We ran WC on C₂Co₆GaMg in Fm3̄m, no. 225 (spins ferromagnetic) and found that its electronic DOS in a window of about ±0.2 eV centered on the Fermi energy is 0.755 states/eV per atom, its spin polarization near the Fermi level is -19.88 % and its max. atomic spin moment m_s is 0.130 Bohr magnetons.

We ran DFT (PBEsol) on NbP₂Si₂Zr in P4mm, no. 99 and found that its C33 is 344.9 GPa, its C44 is 42.77 GPa, its ν_VRH is 0.280, its polycrystalline longitudinal sound velocity is 7.122 km/s, its S-wave velocity of the polycrystalline material is 3.935 km/s and its elastic-constant Debye temperature T_D is 521.1 K.

We ran DFT (PBEsol) on Co₂IrTi₃ in P3̄m1, no. 164 and found that its average volume per atom is 13.4 Å³ per atom.

When Li₃Tl in Fm3̄m, no. 225 is calculated with WC, the bulk modulus K is 27 GPa.

We ran DFT (r2SCAN) on W5Al2C3 in R-3m (at 15 GPa) and found that its electronic DOS in a window of about ±0.2 eV centered on the Fermi energy is 0.602 states/eV per atom.

When MnPt in P4/mmm, no. 123 is calculated with DFT (r2SCAN), the magnetic moment per atom is 0.00 Bohr magnetons per atom.

When Mg₄Se₅Zn in R3̄m, no. 166 is calculated with PET-MAD-S 1.6 (machine-learned potential), the average volume per atom is 20.2 Å³ per atom.

When ZrTiVN3 in P3m1 (-3% biaxial strain in the (11-20) plane) is calculated with PET-OMat-S (machine-learned potential), the average volume per atom is 9.9 Å³ per atom.